DFT results

crystal & space group & case & theory & remark & result \\
\hline
Al$_{2}$GaGeLa$_{2}$ & P$\bar{6}$m2 & (11$\bar{2}$0) surface plane, 8.6 Å slab & r²SCAN+SOC & doubtful: it includes the strain energy of another functional's geometry & surface energy 1.24 J/m² \\
Ga3AlSeTe5 & Cm & (010) surface, 6.2 Å film & GAM & doubtful: it includes the strain energy of another functional's geometry & surface energy 0.22 J/m² \\
V13Cr3 & Amm2 & neutral V-on-Cr antisite (next to 1 Cr and 7 V), 32-atom cell, Cr-rich & LDA & doubtful: it includes the strain energy of another functional's geometry & formation energy 0.02 eV \\
Pb6CdSnS8 & P2/m & - & mTASK & - & theoretical widest gap near the Fermi level 1.112 eV; theoretical gap between filled and empty levels 1.112 eV \\
pyrite-type N$_{2}$Si & - & (001) surface plane, 11.1 Å slab & PBEsol & - & theoretical smallest direct gap 3.396 eV \\
PS$_{4}$V & C2/m & 2D slab, thickness of 2 layers & rVV10 & - & mean distance to the nearest neighbour 2.136 Å; height between the outermost atoms 10.06 Å; mean spacing of the layers 6.291 Å \\
GeInNi & F$\bar{4}$3m & - & LDA & doubtful: it includes the strain energy of another functional's geometry & formation energy -0.12 eV per atom \\
RhSn2 & I4/mcm & Ga substituting for Sn, 1 in 16 & HSE06 & - & substitution energy -0.04 eV \\
B2 AlPd & Pm$\bar{3}$m & vanadium-for-aluminum substitution, 1 out of 16 & r²SCAN+D3(BJ)-ATM & doubtful & substitution energy 1.47 eV \\
Pb$_{5}$S$_{3}$SeSnTe$_{2}$ & Cm & - & MGGAC & doubtful & mean electron effective mass 0.24 electron masses \\
CdSiAsP & I212121 & - & HSE06 & - & theoretical widest gap near the Fermi level 1.871 eV; theoretical gap between filled and empty levels 1.871 eV \\
CdHg2S3 & I-4m2 & neutral S vacancy (next to 2 Cd and 2 Hg), 30-atom cell & r²SCANh & - & theoretical widest gap near the Fermi level 1.555 eV; theoretical gap between filled and empty levels 1.555 eV \\
O$_{7}$Sn$_{2}$Zn$_{3}$ & Cmc2$_{1}$ & Cd$_{Zn}$ (site 2 of 2), 1 out of 12 & r2SCAN & doubtful: the cell isn't fully relaxed & substitution energy 0.81 eV \\
Co$_{3}$Ni$_{2}$Pd & P$\bar{6}$m2 & (11$\bar{2}$0) surface plane, 6.3 Å slab & vdW-DF2 & doubtful: it includes the strain energy of another functional's geometry & surface energy 1.42 J/m² \\
Sc$_{2}$Te$_{3}$ & C2/m & - & HSE06 & - & theoretical smallest direct gap 1.572 eV \\
Ba$_{2}$CaMoO$_{6}$ & C2/m & (010) surface plane, 8.8 Å slab & r2SCAN & - & electron affinity 3.11 eV \\
CsO$_{4}$Rb$_{2}$Tc & I$\bar{4}$2m & - & SG4 & - & theoretical band gap 0.70 eV \\
PdPt$_{8}$ & I4/mmm & - & HSEsol & - & density of states within about 0.2 eV of the Fermi level 1.378 states/eV per atom \\
stannite Cu$_{2}$HgSiTe$_{4}$ & - & Pd$_{Si}$, 1 out of 4 & PBEsol & - & substitution energy 0.39 eV \\
Al$_{5}$Sb$_{3}$Se$_{3}$ & Pmm2 & - & PET-OMat-S (machine-learned potential) & - & formation energy -0.43 eV per atom \\
In$_{7}$P$_{5}$Sb$_{2}$ & P1 & V$_{P}$ (q = 0) (site 4 of 5), 28-atom supercell & HSE06 & - & theoretical gap between filled and empty levels 0.000 eV \\
Pt$_{3}$Rh & Fmmm & - & PBEsol+DMFT & - & largest lasting moment of a d shell in the paramagnet 0.262 μB; largest instantaneous moment of a d shell 1.303 μB; mass enhancement of the quasiparticles 1.107 \\
ZrTa2C & Cmmm & (100) surface, 7.2 Å film & PBEsol & - & density of states within about 0.2 eV of the Fermi level 0.979 states/eV per atom \\
Co & - & (0001)-oriented slab, ca. 15 Å thick, outermost cobalt exchanged for iron & HSE06 & - & theoretical band gap 0.00 eV \\
Ir$_{8}$Pt & I4/mmm & (100) surface plane, 4.1 Å slab & r2SCAN & - & density of states within about 0.2 eV of the Fermi level 1.626 states/eV per atom \\
Al$_{4}$AsInSb$_{4}$ & R3m & - & SevenNet-l3i5 (machine-learned potential) & without LO-TO splitting & highest zone-center phonon frequency 311 cm⁻¹ \\
BrHK$_{2}$O & P2$_{1}$/m & (100) surface plane, 19.0 Å slab & SG4 & - & electron affinity 0.92 eV \\
O$_{8}$Sr$_{6}$Ta & Fm$\bar{3}$m & Na$_{Sr}$, 1 out of 12 & r²SCAN+SOC & - & density of states within about 0.4 eV of the Fermi level 0.212 states/eV per atom \\
ZrTi2Mn & P4/mmm & - & PBEsol & - & volume 16.0 Å³ per atom \\
ScZn$_{3}$Zr$_{2}$ & P4/mmm & (110) surface plane, 9.3 Å slab & r²SCAN+D3(BJ)+SOC & - & theoretical band gap 0.00 eV \\
GeSi$_{3}$ & P$\bar{4}$m2 & - & r2SCAN & - & volume 20.7 Å³ per atom \\
AuFeGa$_{2}$Rh$_{4}$ & P4/mmm & - & HSE06 & doubtful: it relaxed to a cell whose proportions differ from the given one's by over 8% & density of states within about 0.4 eV of the Fermi level 0.284 states/eV per atom; spin polarisation near the Fermi level -38.95 %; largest spin moment on one atom 3.690 μB \\